Simulation summary

formula, symmetry, method, remark, result
MnZn₄, No. 229, HSE06, not the ground state, density of states within about 0.4 eV of the Fermi energy 0.443 states/eV per atom; maximum phonon frequency at Γ (simulation cell) 275.5 cm^-1; highest spin magnetic moment among all atomic sites 4.052 Bohr magnetons
As₂BiGe₂Mg₂P, No. 5, r2SCAN, -, electron effective mass 0.09 m0